DFT results

## 3C-carborundum, substitutional Au on the Si site, 3C polytype, charge +2, spin 1/2, about C3v symmetry, nucleus: C with 3 Si at 1.88 to 1.91 Å and 1 Au at 2.09 Å, 3.45 Å from the atom with the most spin, mean of 3 alike
HSE06 hybrid DFT results
principal ¹³C hyperfine value (smallest in size): -3.65 MHz
principal ¹³C hyperfine value (middle in size): -5.53 MHz
principal ¹³C hyperfine value (largest in size): 18.4 MHz
core-polarization part of the isotropic ¹³C hyperfine coupling: -7.05 MHz